Simulation summary

We ran r²SCAN on Nb2S3 (P21/m) and found that its percent change of axes for 1 percent of volume (a) is 0.38, its percent change of axes for 1 percent of volume (b) is 0.35 and its percent change of axes for 1 percent of volume (c) is 0.31.